BeSiAs2 (R3m); PBEsol; enthalpy of formation: -0.14 eV per atom